Simulation summary

r2SCAN+rVV10 predicts that the reaction Si-O + H2 → Si-H + H-O of one molecule with one Si-O bond in methylated silica glass (SiCOH) with three Si atoms per methyl group (simulation cell Si$_{30}$C$_{10}$O$_{55}$H$_{30}$) (at one 1.6 Å bond picked as typical, with the attacked Si bonded to 4 O, and the leaving O to 2 Si at an angle of 164° to the bond) (remark: the glass is a bond-switching model) has a ZPE correction to the energy of the reactant complex (relative to the isolated molecule and pristine glass) of 0.07 eV, a ΔE$_{ZPE}$ at the TS (vs. free gas + empty glass) of 0.14 eV and a ZPE(products) − ZPE(free reactant molecule) − ZPE(empty glass) of 0.26 eV. transition-state theory on optB88-vdW//r2SCAN+rVV10 gives the reaction C5H7O2* + H2O → Hacac + OH* at a full inhibitor layer of acetylacetone (enol) (bound by Hacac → C5H7O2* + ½ H2; 3.3 per nm²) on bare Mo(110) slab (1.54 nm² cell, gas at 10 Pa) (remark: r2SCAN+rVV10 missed its lab check on layers' densities and losses; a higher saddle may lie on the way; includes a rearrangement of the surface; the reference surface relaxed to a lower form; with estimated vibrations) an Arrhenius activation energy for reaction from the adsorbed state (250 °C) of 0.66 eV and a log10 of the first-order rate constant for reaction of the adsorbed species, in s⁻¹, at 250 °C of 7.0. DFT-PBEsol gives substitutional sulfur on the titanium site in B1 titanium(IV) carbide (remark: not checked against measurements) a defect relaxation volume of 2.0 Å³, a rate of change of formation energy with (001) in-plane biaxial tensile strain of -52 meV/% and a slope of defect formation energy vs. axial tensile strain, uniaxial stress in the [100] direction of -21 meV/%. DFT-PBEsol gives perovskite SrTiO3 with 1 In for Ti and 1 Ta for Ti in 4 formula units (lowest arrangement found, stress-free, space group P1, pseudocubic axes a ≤ b ≤ c) (remark: not checked against measurements; the cell is polar, so this may be a frozen ferroelectric's response; omits the quantum motion that keeps real SrTiO3 non-polar; includes local shifts around the defects) a polarization estimated from nominal ionic charges of 12.6 μC/cm2. ωB97M-V//ωB97X-D3(BJ) predicts that dissociative electron capture by gaseous WBr5 to give WBr4⁻ and atomic bromine (remark: not checked against measurements) has an E$_{th}$ (thermochemical, 0 K) of -0.66 eV. PBEsol on HSE06 geometries gives As on O's site in monoclinic ZrO2 in P21/c (charge 0, spin 1/2, on the O site with 3 Zr at a mean 2.09 Å, about C1 symmetry) (remark: this charge is never the stable one) a summed spin population Σρ(As) of 0.50 electrons, a summed spin population Σρ(O) of 0.35 electrons and a summed spin population Σρ(Zr) of 0.15 electrons. DFT-PBEsol gives interstitial H in a stack of monoclinic HfO2(010) between Mo(110) electrodes (1.2 Å from the electrode's outer plane at interface 1, 9.4×10¹³ per cm²) (remark: one site in one model) a Bader charge transfer from defect to electrode, in electrons gained by the electrode of -0.35 and a Bader charge on H of -0.49 e. ωB97X-D3(BJ) gives the gas-phase silylation Sc(MeCp)3 + SiH4 → Sc(MeCp)2(SiH3) + MeCpH (MeCpH: 1-methylcyclopentadiene) a molar activation entropy from infinitely separated reactants along the singlet reaction path at 1 bar and 298 K of -153.2 J/(mol K) and a ZPE contribution to ΔH‡ relative to the separated reactants on the singlet surface of 1.7 kJ mol⁻¹. DFT-r2SCAN predicts that an In atom (neighbours O at 2.14, 2.19, 2.19, 2.19, 2.21 and 2.22 Å; nearest metal Zn at 3.28 Å; 3.43 Å from the defect) at interstitial H (charge 0; as H on metal; nearest metals Zn at 1.8 Å, In at 2.0 Å, Zn at 3.1 Å, In at 3.1 Å and Zn at 3.1 Å) in amorphous In-Ga-Zn oxide (In:Ga:Zn = 4:2:3) (remark: a learned potential made the glass; the structure isn't a minimum in HSE06; this form is never the stable one in HSE06) has a local s spin magnetization inside the PAW sphere of -0.002 electrons, a p-orbital spin population in the atom's PAW sphere of -0.002 electrons and a d-orbital spin population in the atom's PAW sphere of 0.000 electrons. ωB97M-V/C-PCM//B3LYP-D4 gives the aqueous cleavage of the Si-N bond of Si(OH)3-NHSi(CH3)3 (a cluster model of SiCN) by HF2⁻ (3 further explicit waters, etchant at 1 mol/L, associative path) (remark: this method missed its lab check; ωB97M-V's Si-N barriers are far below those from measured etch rates) a Δ‡G at 25 °C (greatest increase from the reactants or any preceding local minimum) of 55.6 kJ mol⁻¹ and a per-bond log10 TST rate (rate in s⁻¹) for 1 M etchant at T = 25 °C of 3.1. PBE0-D3(BJ)//ωB97X-D3(BJ) predicts that the gas-phase dissociative ionization e⁻ + GeCl3(OEt) → GeCl3 + OEt⁺ (rearranged) + 2 e⁻ (remark: not checked against measurements) has an E$_{th}$ (thermochemical, 0 K) of 9.81 eV. r2SCAN+rVV10 predicts that the reaction Si-Si + H2O → Si-OH + H-Si of one molecule with one Si-Si bond in hydrogenated amorphous silicon, with 10% H (modelled as H12Si108) (at one 2.43 Å bond picked for a low transition state and for a low product, with the attacked Si bonded to 4 Si, and the leaving Si to 4 Si at angles of 62°, 91° and 119° to the bond) (remark: this method missed its lab check on reaction energies; a learned potential made the glass; some cells of the glass have a lower form) has a reaction energy relative to the gas-phase molecule and the pristine glass (negative = exothermic) of -1.88 eV. r2SCAN+rVV10 predicts that one adsorbed Hf atom on the bare (100) surface of TiN (remark: this method missed its lab check on metal adatoms; the program warned about an electronic state) has an energy of adsorption from the free atom (negative for stable adsorption) of -3.868 eV. ωB97X-D3(BJ) predicts that the product complex of the vapor-phase ligand redistribution AlH(CH$_3$)$_2$ + SiH$_2$Cl$_2$ → AlH$_2$(CH$_3$) + SiHCl$_2$CH$_3$ (singlet) has a S − ΣS(free reactants) at 298 K, 1 bar of -161.1 J/(mol K), an Al–Cl distance for the extra bond between the two reactants of 2.53 Å, a Mayer bond index of the additional Al–Cl bond joining the two reactants of 0.33 and a Hirshfeld partial charge summed over the first reactant's atoms of -0.04 e. LAK on r2SCAN geometries predicts that an O atom (bonded to 2 In, 1 Ga and 1 Zn at 1.89 to 2.40 Å) in amorphous InGaZnO4 of low density (4.75 g/cm³) (defect-free, quenched sample 1) (remark: such values missed their lab check; a learned potential made the glass) has a ¹⁷O quadrupole coupling C_Q (eQV_zz/h) of -2.76 MHz. DFT-r2SCAN gives substitutional boron on the germanium site in α-quartz germanium(IV) oxide in P3$_1$21, #152 (charge -1) (remark: such values missed their lab check) an oxygen 1s initial-state chemical shift in binding energy, referenced to the perfect lattice and averaged over the 2 atoms in the lower-valued of 2 distinct sets lying 1.5 Å from the centre of the defect of -1.65 eV, an initial-state O 1s core-level binding energy shift relative to the pristine crystal, averaged over 2 atoms at 1.5 Å from the defect center (higher value of 2 inequivalent site types at that distance) of -1.59 eV, an initial-state Ge 2p core-level binding-energy shift relative to the perfect crystal, averaged over 4 atoms 2.9 Å from the defect center of -0.83 eV, an initial-state O 1s core-level binding-energy shift relative to the perfect crystal, averaged over 2 atoms 3.3 Å from the defect center of -0.73 eV, an O 1s XPS binding energy shift from the pristine host (initial-state approximation, one atom 3.4 Å away from the defect center) of -0.64 eV and an O 1s XPS binding energy shift from the pristine host (initial-state approximation, one atom 3.5 Å away from the defect center) of -0.63 eV.